Simulation summary

With r2SCAN, we obtain for monoclinic YS2(100) surface (P2_1/c, No. 14) a surface energy of 0.62 J/m². With r2SCAN, we obtain for a fluorine interstitial defect (F_i) in tetragonal Hf4CN (I4_1md, No. 109) a F–host binding energy for a single guest atom of 3.37 eV, a ΔV_rel(F_i) of 3.1 Å^3 and a net cell magnetic moment change ΔM for one added F atom of 0.00 μB. Calculations on the (111) surface of La2Cu2In (P4/mbm) with r2SCAN yield a surface energy of 1.01 J/m². Calculations on interstitial Al in Ag2HgSiTe2Se2 (C2) with the study of a defect (r2SCAN+rVV10, against HSE06's band edges) yield an E_f(defect) at E_F = (E_V + E_C)/2 for the most favorable chemical potentials of 1.88 eV and an interstitial formation energy at mid-gap (elemental reference) of 0.53 eV. With HSE06, we obtain for monoclinic Bi2Te2O7 (C2/m, No. 12) a computed energy band gap of 3.61 eV. Calculations on LiCu7Ge8O8N8 (Cm) with r2SCANh yield a mean atomic volume of 12.9 A^3/atom. With the study of a defect (r2SCAN, against HSE06's band edges), we obtain for interstitial Br in bixbyite In2O3 (Ia-3) an E_f(defect) at E_F = (E_V + E_C)/2 for the most favorable chemical potentials of 5.46 eV and an interstitial formation energy at mid-gap (elemental reference) of 4.38 eV. With a learned potential, on slabs that it relaxed and DFT didn't, we obtain for triclinic Ba3Al3N5 (P-1, No. 2) a Wulff-averaged surface energy from slabs optimized by a machine learning interatomic potential without DFT relaxation of 0.94 J/m², a relative area of the predominant {hkl} family on the equilibrium crystal shape (ECS), from MLIP-optimized slabs without DFT reoptimization of 25 %, a flatness of the equilibrium crystal shape from slabs relaxed with a machine-learning potential rather than DFT of 1.72, an elongation of the Wulff construction from slabs optimized with a machine learning interatomic potential but not with DFT of 1.03 and an equilibrium morphology sphericity (slabs optimised by ML potential, not by DFT) of 0.87.